* trigonal intermetallic CaScAg2Pb2 (P-3m1), with the lattice vectors of CaScCu2Pb2: r2SCAN DOS within ~0.2 eV of EF 0.352 states/eV per atom
* monoclinic Ag2HSeI (P21/m), with the lattice vectors of K2HSeI: r2SCAN+D3(BJ) (remark: doubtful: a control may not isolate what it is meant to, or may not be quite as described) theoretical bandgap energy 1.73 eV
* orthorhombic Ca2Mg2SeS3 (Amm2): LDA hole eff. mass (directional harmonic avg.) 0.781 m_e, highest Gamma-point phonon wavenumber of the calculated cell 350.4 cm^-1
* W3Ru5 (P-6m2): r2SCAN phonon-induced electrical resistivity parallel to the basal plane at 300 K 20.03 μΩ-cm, c-axis electron-phonon resistivity at 300 K 40.27 μΩ-cm, e-ph coupling constant 0.827, electron mean free path λ (300 K) 3.500 nm
* cubic Ti6Ga2O (titanium gallium oxide) (Fm-3m): HSE06 average volume per atom 14.6 Å³/atom
* B2 CoFe (Pm-3m): GW (G₀W₀@PBEsol) DOS within ~0.2 eV of EF 0.438 states/eV per atom, spin polarisation near the Fermi level -29.85 %
* monoclinic Hg2Sn2BiAs3 (mercury tin bismuth arsenide) (C2): r2SCAN density ρ 7.296 g/cm3, average nearest-neighbour interatomic distance 2.657 Å, a 13.83 Å, lattice parameter b 6.216 Å, c lattice constant 6.379 Å, conventional-cell β 117.1 deg
* orthorhombic Cd5SeTe4 (Imm2): SCAN+rVV10 formation energy -0.48 eV/atom
* orthorhombic Cs2PbBrI3 (Immm), -0.8% equibiaxial strain in (001): PBEsol strain energy 0.715 meV per atom, average of the two in-plane principal stresses (tension taken as positive) -0.297 GPa
* trigonal Tl2PbCl6 (thallium lead chloride) (P-3m1): HSE06 average volume per atom 32.9 Å³/atom
* TiMoGeC3 (P3m1), +1.6% biaxial strain in the (0001) plane: HSE06 strain energy 8.101 meV per atom, average of the two in-plane principal stresses (tension taken as positive) 6.244 GPa
* EuAgSn3 (I4mm): r2SCAN formation energy -0.31 eV/atom
* triclinic CdPb3Ga4O10 (cadmium lead gallium oxide) (P1): MS-B86bl (remark: doubtful) hole eff. mass (directional harmonic avg.) 1.935 m_e
* tetragonal Ba2MgS2Br2 (I4/mmm): r2SCAN formation energy -2.31 eV/atom
* monoclinic intermetallic Mg4CuAg3Al4 (P2/m): PBEsol compression modulus 83 GPa
* rhombohedral CaIn2SnO6 (calcium indium tin oxide) (R3), external pressure of 12 GPa: r2SCAN (remark: without LO-TO splitting) top zone-centre optical mode 677 cm^-1